{"compound": "β-Si3N4(0001) with 6.0 NH2 and 6.0 NH per nm²", "system": "surface N atom (bonded to H and Si, and to Si of the adsorbate; donating an H bond to N; level with the adsorbate-free surface's top heavy atom) beside the adsorbed product of the step N-H* + SiH2(NEt2)2 → N-SiH2(NEt2)* + HNEt2, coverage 0.67 per nm²", "method": "r²SCAN ΔSCF on r²SCAN+rVV10 geometries", "remark": "its lab check passed, but had no case like this; the product may have lower forms", "BE(N 1s) relative to E_vac of the surface prior to adsorption (single-line experimental calibration) [eV]": 401.42, "nitrogen 1s core-electron binding energy shift (ΔCEBE) from the same level in the substrate [eV]": 1.00, "N 1s BE shift from the substrate line (initial-state part only) [eV]": 0.57, "ΔBE_final(N 1s) vs. substrate peak [eV]": 0.43}